Computed values

Compound	Case	Functional	Remark	Relative weight of the specified vibration in the band [%]
amorphous SiO2 with 4.1 OH per nm²	band of the umbrella of CH3 bonded to N (mixed with the antisymmetric deformation of CH3 bonded to N; 4 modes per cell) at the reacting site before the step O-H* + O-Hf(NEtMe)3* → (O)2Hf(NEtMe)2* + HNEtMe (earlier: Hf(NEtMe)4 binds at O-H and loses NEtMe as HNEtMe), 1.5 nm² cell	r2SCAN+rVV10	one small patch, and a learned potential made the glass	68
(2×1)-reconstructed Si(100) surface with each dimer capped by one NH$_2$ and one H and all NH$_2$ on the same side of the row	band of the rock of NH2 bonded to Si (mixed with the rock of CH3 bonded to Si; 2 modes per cell) at the reacting site after the step N-H* + SiMe3(NMe2) → N-SiMe3* + HNMe2, simulation cell of 1.2 nm²	r2SCAN+rVV10	the product may have lower forms	79
(2×1)-reconstructed Ge(100) surface with each dimer capped by one OH and one H and all OH on the same side of the row	band of the bend of OH bonded to Ge (mixed with the rock of CH3 bonded to C; the higher in wavenumber of 2 such; one mode per cell) at the reacting site after the step O-H* + Hf(NEtMe)4 → O-Hf(NEtMe)3* + HNEtMe, simulation cell of 1.3 nm²	r2SCAN+rVV10	the product may have lower forms	56
hydroxylated α-Al$_2$O$_3$(0001) slab bearing 15.3 bridging OH per square nanometer of surface	band of the torsion of OH bonded to Mo (mixed with the bend of OH bonded to two Al; one mode per cell) at the reacting site after the step O-MoF5* + H2O → O-MoF4(OH)* + HF (earlier: MoF6 binds at O-H and loses F as HF), simulation cell of 1.4 nm²	r2SCAN+rVV10	the product may have lower forms; less sure, as it couples to atoms that were held	50
β-Si$_3$N$_4$(0001) (NH$_2$: 6.0 nm⁻², NH: 6.0 nm⁻²)	band of the rock of CH3 bonded to Si (mixed with the bend of NH bonded to two Si; the 3rd highest in wavenumber of 3 such; 2 modes per cell) at the reacting site after the step N-H* + SiMe3Cl → N-SiMe3* + HCl, simulation cell of 1.5 nm²	r2SCAN+rVV10	the product may have lower forms; less sure, as it couples to atoms that were held	55
AlN(0001), with NH2 on three in four of the top Al atoms and NH3 on the rest	band of the torsion of NH3 bonded to Al (mixed with the motion of the slab's own bonds; one mode per cell), 1.0 nm² cell	r2SCAN+rVV10	the slab has an unscreened polarization field	50
pristine m-HfO$_2$($\bar{1}$11) surface	band of the antisymmetric deformation of CH3 bonded to N (the lower in wavenumber of 2 such; 2 modes per cell) at the reacting site after the step SiMe3(NMe2) → SiMe3* + NMe2*, simulation cell of 1.3 nm²	r2SCAN+rVV10	the product may have lower forms	73
pristine Mo(110)	band of the up-and-down vibration of H bonded to three Mo (mixed with the in-plane vibration of H bonded to three Mo; one mode per cell) at the reacting site before the step Br* + H* → HBr (earlier: HBr dissociates at a bond to H), simulation cell of 1.1 nm²	r2SCAN+rVV10	-	69
OH/4H-SiC(0001) (1 ML, Si on-top sites)	band of the rock of CH3 bonded to Si (mixed with the antisymmetric Si-C stretch of CH3 bonded to Si; the 2nd highest in wavenumber of 3 such; 2 modes per cell) at the reacting site after the step O-H* + SiMe3(NMe2) → O-SiMe3* + HNMe2, simulation cell of 1.0 nm²	r2SCAN+rVV10	an idealized termination; the product may have lower forms	68
fluorinated wurtzite ZnO(10-10), with 11.9 F per nm²	band of the antisymmetric Zn-F stretch of F bonded to two Zn (mixed with the antisymmetric Zn-O stretch of O bonded to four Zn; the lower in wavenumber of 2 such; 4 modes per cell), simulation cell of 1.3 nm²	r2SCAN+rVV10	less sure, as it couples to atoms that were held	29
clean Si0.75Ge0.25(001)-2×1	band of the wag of SiH2 bonded to Si (mixed with the wag of H bonded to two Si; one mode per cell) at the reacting site after the step Si2H6(g) → Si2H5* + H* (at the two atoms of one dimer (bare Si and bare Si)), 2.4 nm² cell	r2SCAN+rVV10	the product may have lower forms	48